* Pt (platinum) in #225, interstitial I diffusion, path through substitutional I formed by Pt kick-out, HI/H₂ atmosphere with 1 bar of each gas, ideal dilute behaviour assumed, compound formation excluded: PBEsol + harmonic transition-state theory on rescaled r2SCAN geometries and vibrations (remark: not checked against measurements; run without spin, though r2SCAN would give the crystal moments; the small cell strains the interstitial, raising its energy; the small cell strains the saddle, raising its energy; one saddle of the network is mostly a move of host atoms, with an assumed prefactor) log10 P (permeability in atoms/m/s, T = 100 °C) -95.3, log10 P (permeability in atoms/m/s, T = 400 °C) -44.8, log10 P (permeability in atoms/m/s, T = 800 °C) -21.4
* Al-site Zn near the a-Al₂O₃/a-InGa₃Zn₂O₈ interface, at a depth of 2.0 Å in amorphous Al₂O₃ from interface 2, 4-fold coordinated by O: HISS (remark: one site in one model; involves a charge at which the stack's own anions bond to each other; not converged with the cell's size; the same calculation in HSE06 missed its lab check) Fermi level above the amorphous InGa₃Zn₂O₈ VBM at which charge states +1 and -1 have equal formation energy 2.17 eV
* bare Ta(110) surface, surface Ta atom (bonded to 10 Ta, and to Al of the adsorbate; level with the adsorbate-free surface's top heavy atom; one of 2 alike) beside the adsorbed product of the step AlMe2* → AlMe* + Me* (earlier: AlMe3 monomer dissociates at its bond to Me), coverage = 0.81/nm2: r2SCAN ΔSCF on r2SCAN+rVV10 geometries (remark: its lab check passed, but had no case like this; the product may have lower forms) BE(Ta 4f7/2) relative to the Fermi edge with single-line experimental calibration 21.67 eV, Ta 4f7/2 BE shift from the substrate signal 0.10 eV, initial-state part of BE(Ta 4f7/2) − BE(substrate Ta 4f7/2) 0.16 eV, final-state contribution to the Ta 4f7/2 core-level shift relative to the substrate peak -0.06 eV
* NbAl₃ (niobium trialuminide) in #139, vacancy-mediated Pd diffusion, Al-substitutional, in a pair with V_Al, rich limits at Δμ_i = 0 or zero vacancy formation energy, whichever is reached first, without other compounds: RPBE on r2SCAN geometries (remark: the same calculation in r2SCAN missed its lab check; diffusion in real samples may be far faster) Nb-rich activation energy for diffusion via equilibrium vacancies 3.53 eV, Al-rich activation energy for diffusion via equilibrium vacancies 4.09 eV
* hexagonal lanthanum oxide in #164, nearest-neighbor Zr(La)–Oᵢ pair, charge 0, spin 1/2, about Cs symmetry, nucleus: La with 7 O at 2.37 to 2.71 Å, 2.55 Å from the atom with the most spin, mean of 2 alike: DFT-HSE06 (remark: this charge is never the stable one; the isotropic part lacks core polarization) eigenvalue of the ¹³⁹La hyperfine interaction tensor with the smallest absolute value -9.08 MHz, intermediate-magnitude principal value of the HFC tensor A(¹³⁹La) -11.8 MHz, principal ¹³⁹La hyperfine coupling of largest magnitude -13.3 MHz
* pristine C54 TiSi₂(001), Cl atom (in Cl4Ta; bonded to Ta, and to Ti of the surface; Cl-Ta 2.43 Å, Cl-surface Ti 2.43 Å; one of 2 alike) of reacted TaCl5 (split into Cl4Ta (on Si and Ti) and Cl (on Ti)), coverage = 0.64/nm2: r2SCAN ΔSCF on r2SCAN+rVV10 geometries (remark: not checked against measurements; the thin slab distorts; the surface is metastable, as it has a lower form; other products may be lower) ΔE_B(Cl 2p3/2) + Φ(adsorbate-free surface), relative to the average over 5 Cl bonded to Ta in gaseous TaCl₅ -2.81 eV, initial-state part of the Cl 2p3/2 shift (relative to Cl bonded to Ta in gaseous TaCl5, a mean over 5 such atoms, after adding the adsorbate-free surface's work function) -0.65 eV, final-state (screening) part of the Cl 2p3/2 shift (relative to Cl bonded to Ta in gaseous TaCl5, a mean over 5 such atoms, after adding the adsorbate-free surface's work function) -2.16 eV
* monoclinic hafnium oxide in #14, nearest-neighbor C(O)–Zr(Hf) pair, charge +1, spin 1/2, on the O site with 3 Hf at a mean 2.08 Å, about C1 symmetry, nucleus: O with 3 Hf at 2.04 to 2.10 Å, 2.75 Å from the atom with the most spin: DFT-HSE06 ¹⁷O A-tensor eigenvalue of smallest magnitude -6.89 MHz, ¹⁷O principal hyperfine coupling constant (middle by magnitude) -6.97 MHz, ¹⁷O HFC principal value A_ii (greatest in magnitude) -20.2 MHz, A_iso^core(¹⁷O) 3.42 MHz
* amorphous InGaZnO4 with 6.9 OH per nm², band of the antisymmetric deformation of CH3 bonded to C (4 modes per cell) at the reacting site after the step O-AlMe(OiPr)* + H2O → O-Al(OH)(OiPr)* + CH4 (earlier: AlMe2(OiPr) monomer binds at O-H and loses Me as CH4), 1.2 nm² cell: r2SCAN+rVV10 (remark: such values missed their lab check in r2SCAN+rVV10; one small patch, and a learned potential made the glass; the product may have lower forms) harmonic wavenumber of the lowest mode in the band 1468 1/cm, ν̃_harm of the band's highest-wavenumber component 1500 1/cm
* oxygen interstitial near the interface between orthorhombic Hf₀.₅Zr₀.₅O₂(100) and amorphous SiO₂, 3.0 Å into the orthorhombic Hf0.5Zr0.5O2 from interface 2, bonded to 1 Hf + 2 Zr at charge +1, bonded to 1 Hf + 2 Zr at charge -2: TASK (remark: one site in one model; the defect moves or rebonds away from this site; its depth differs with its charge; the same calculation in HSE06 missed its lab check) effective U for charge state -1 -0.93 eV
* zinc-blende GaP in F-43m, Re on Ga's site, net spin 1 μB at charge +1 and 0 μB at charge 0: DFT-r2SCAN (remark: such values missed their lab check) ΔE_rel at q = +1, initial geometry q = 0 0.08 eV, S_HR in charge state +1, from the geometry of charge state 0 2.9, effective harmonic phonon energy of the q = +1 potential energy curve in the +1/0 configuration coordinate diagram 23 meV, ΔE_rel at q = 0, initial geometry q = +1 0.08 eV, S_HR in charge state 0, from the geometry of charge state +1 2.9, effective harmonic phonon energy of the q = 0 potential energy curve in the +1/0 configuration coordinate diagram 24 meV
* wurtzite GaN with 25% Ca and 12.5% Nb on the cation sublattice, fully relaxed Ga₃₀Ca₁₂Nb₆N₄₈ supercell, one special quasi-random structure: DFT-HSE06 (remark: not checked against measurements; functionals disagree widely) kt² 0.1 %
* amorphous GaZnO_x (Ga/Zn = 2/1), O atom (neighbours Ga at 1.84 Å (which has 4 O), Ga at 1.86 Å (4 O), Ga at 1.89 Å (5 O)), no defects, quench #3, broadening = 1 eV, energy calibrated to expt. ZnO peak: r2SCAN with a full core hole (remark: not checked against measurements; a learned potential made the glass) O K-edge XAS cross section at the maximum of the sole peak 1.25 Mb
* gaseous TiCl3(O2CH), name: trichloro(formato)titanium: G0W0@ωB97X-D3(BJ)//ωB97X-D3(BJ) (remark: not checked against measurements) binding energy of the occupied level numbered 13 from the HOMO, degenerate sets counted once 18.3 eV, binding energy of the occupied level numbered 14 from the HOMO, degenerate sets counted once 21.6 eV, binding energy of the occupied level numbered 15 from the HOMO, degenerate sets counted once 24.9 eV, binding energy of the occupied level numbered 16 from the HOMO, degenerate sets counted once 25.3 eV, binding energy of the occupied level numbered 17 from the HOMO, degenerate sets counted once 31.7 eV, binding energy of the occupied level numbered 18 from the HOMO, degenerate sets counted once 34.9 eV
* clean GaN(101̄0) surface, Cl atom (bonded to Ga of the surface) of reacted Cl2 (split into Cl (on N) and Cl (on Ga)), coverage = 1.01/nm2: r2SCAN on r2SCAN+rVV10 geometries (remark: other products may be lower) ground-state partial charge on Cl from Bader analysis -0.61 e, Bader charge of Cl with the core hole (hole charge included) 0.11 e, number of electrons gained by the adsorbate on core-hole formation from Bader analysis, which overestimates the charge transfer 0.27
* Si₄O₅N₂ with an amorphous structure, reaction Si-O + HCl → Si-Cl + H-O of one molecule with one Si-O bond, scission of a representative 1.64 Å bond, with 3 O and 1 N around the attacked silicon and 2 Si subtending 117° at the leaving oxygen: r2SCAN on r2SCAN+rVV10 geometries (remark: the same calculation in r2SCAN+rVV10 missed its lab check on reaction energies; a learned potential made the glass) reaction energy relative to the gas-phase molecule and the pristine glass (negative = exothermic) 1.54 eV
* InGaZnO₄:Sn (R3m) at a doping concentration of 4.9×10²⁰ cm⁻³ (4% of Zn replaced), Ga and Zn ordered into separate layers, periodic impurities in the neutral charge state, lattice vectors from r2SCAN before doping, SOC off: LAK on r2SCAN geometries (remark: not checked against measurements) change in VBM energy due to doping, with the host atom cores as reference -0.029 eV, fraction of spectral weight preserved at the valence band edge 89 %, percentage contribution of tin to the valence band maximum (VBM) 0.0 %, CBM shift upon doping, with host-core alignment -0.108 eV, unfolded spectral weight of the conduction band minimum 96 %, Sn contribution to the conduction band minimum 2.6 %